compound  space group  system  method  remark  wavenumber of the lowest-lying optical phonon at the Brillouin zone centre (negative if imaginary) [cm^-1]
O6 Os1 Tc1  P4/mmm, no. 123  -  PET-OMat-S (machine-learned potential)  -  -62.77
delta′-niobium nitride  -  -  r2SCAN  -  175.1
GaP (gallium phosphide)  P6$_3$/mmc, no. 194  -  GFN1-xTB (tight binding)  doubtful: it relaxed to a cell whose proportions differ from the given one's by over 8%  -98.32
WO$_3$ (tungsten(VI) oxide)  P$\bar{4}$2$_1$m, no. 113  +1.5% strain along the [110] axis, no transverse cell relaxation  MACE-MPA-0 (machine-learned potential)  -  50.35